Calculated properties

| crystal | symmetry | system | functional | energy of substitution [eV] |
|---|---|---|---|---|
| GaS | No. 166 | Bi dopant on a S site, 1 in 26 | rVV10 | 2.71 |